Calculated properties

Formula, System, Functional, Remark, Lower limit of log10 of the uptake rate on Cl-terminated SiGe over that on SiO2 (400 °C), Lower limit of log10 of the uptake rate on Cl-terminated SiGe over that on SiO2 (500 °C), Lower limit of log10 of the uptake rate on Cl-terminated SiGe over that on SiO2 (600 °C), Upper limit of log10 of the uptake rate on Cl-terminated SiGe over that on SiO2 (400 °C), Upper limit of log10 of the uptake rate on Cl-terminated SiGe over that on SiO2 (500 °C), Upper limit of log10 of the uptake rate on Cl-terminated SiGe over that on SiO2 (600 °C)
"Si0.5Ge0.5(100)-(2×1), with one Cl on each dimer atom versus amorphous SiO2 with 4.1 OH per nm²", "initial uptake of B2H6 with no inhibitor, precursor pressure at the surface 10 Pa", transition-state theory on HSE06-D3(BJ)//r²SCAN+rVV10 (no better than guessing on published processes), "r2SCAN+rVV10 missed its lab check on sticking probabilities; first steps on ideal surfaces, not a film's selectivity; one patch of a glass that a learned potential made; the limits are for a further step that takes 1 s or no time; the slab has a lower form; this approach missed its lab check on selectivity; uptake on Cl-terminated SiGe may be too low", -12.8, -12.8, -12.9, -6.7, -5.8, -5.1